HSEsol+SOC run on TaNbPd (space group P4/nmm), (100) surface, 8.2 Å film finished: calculated VBM–CBM gap = 0.0 eV
GGA-PBEsol run on Hf2NbCN2 (space group I4mm) finished: ΔE_f = -1.4 eV/atom